With HSE06@PBE, we obtain for AlGa5N6 (Cm) (biaxially strained by +4.5% in the (100) plane) a calculated energy band gap of 2.45 eV.

Calculations on a sheet of MoTe2 with LDA yield an E_f of -0.24 eV per atom.

With PBE, we obtain for CoAl (P63/mmc) (remark: doubtful) an average Fermi velocity of 2.968 10⁵ m/s.

Calculations on Co6ZrGe3Si3 (P-6m2) with r²SCAN yield a volume of 12.3 Å^3/atom.

Calculations on GaAl5N6 (P4/mmm) with PBEsol yield a volume of 8.5 Å^3/atom.

Calculations on IrNa4O4 (I4/m) with PBEsol yield a min. optical phonon freq. at Γ (imag. as negative) of 151.8 cm-1.

Calculations on Hf2SnBaO6 (Pmm2) with r²SCAN yield a volume of 14.3 Å^3/atom.

With PBE+D3, we obtain for Ag2S (Fm-3m) an E_f of -0.04 eV per atom. As measured, Ag2S (acanthite, P21/c) has a formation enthalpy of -32.6 kJ/mol (298.15 K).